First-principles data

Crystal & Symmetry & System & Functional & Volume [Å³/atom] \\
\hline
ordered Si$_{0.5}$Sn$_{0.5}$ & Pmma & +1.2% isotropic strain within the (001) plane & GFN1-xTB (tight binding) & 27.1 \\